Computed values

r2SCAN+rVV10 run on clean GaAs(110), etch step *GaCl2 + HCl(g) → *GaCl2-Cl + H (on 1 As), where Cl is shared with Ga (HCl splitting its H-Cl bond; once the site has reacted with 2 HCl), computational cell spanning 1.35 nm² in the surface plane (remark: not checked against measurements; the molecule first splits at other atoms) finished: E_TS − E_intermediate = 1.07 eV, E_TS (relative to separated reactants) = -0.11 eV, reverse activation barrier measured from an intermediate state = 1.45 eV
RPBE//r2SCAN+rVV10 run on a-Si3N4 surface model with 4.3 NH2 sites and 4.3 NH sites per nm², etch step (*N)Si(OH)3 + H2O(g) → *NH + Si(OH)4(g) (H2O breaking the last Si-N back bond, with a neighbouring group of the surface as the proton's relay; once the site has reacted with 2 H2O), Si center with bond distances of 1.63, 1.64 and 1.64 Å to O and 1.71 Å to N before reaction, 1.71 Å bond cleaved, 1.16 nm² simulation cell (remark: r2SCAN+rVV10 missed its lab check on barriers; a lower path may exist; its edge-sharing tetrahedra may be unusually reactive; one patch of a glass that a learned potential made; one site of one small amorphous model; the surface is metastable, as it has a lower form) finished: reaction barrier measured from the adsorbed initial state = 3.87 eV, E_TS (relative to separated reactants) = 3.73 eV, ΔE‡_rev (adsorbed products → TS) = 3.95 eV
RPBE//r2SCAN+rVV10 run on F-terminated m-ZrO2(-111) (18.0 F nm⁻²), ligand transfer F* + TiCl4 → Cl* + TiFCl3, which hands Cl to a top Zr atom (originally bonded to 5 F and 3 O; already with 2 Cl in place of as many F), simulation cell with a 1.33 nm² cross-section parallel to the surface (remark: r2SCAN+rVV10 missed its lab check on barriers; a ligand has nearly transferred in the adsorbed state; a lower path may exist; other bonds change too; the saddle covers only part of the step; the starting surface has a lower form; the surface is metastable, as it has a lower form) finished: reaction barrier with respect to the adsorbed reactant = 0.97 eV
rev-vdW-DF2//r2SCAN+rVV10 run on bare GaP(110) surface, reaction Mg(C5H5)2(g) → MgC5H5* + C5H5* (dissociative adsorption; MgC5H5 goes to the Ga atom and C5H5 to the P atom) at two top atoms that face each other across a trough (bare Ga and bare P), cell cross-section 1.25 nm² parallel to the surface (remark: r2SCAN+rVV10 missed its lab check on barriers; the saddle covers only part of the step) finished: activation energy with respect to the adsorbed reactant = 0.96 eV, TS energy vs. separated reactants = 0.01 eV, reverse barrier (from the adsorbed state) = 0.28 eV, max(E_j − E_i) over all states i and later states j of the reaction path = 0.96 eV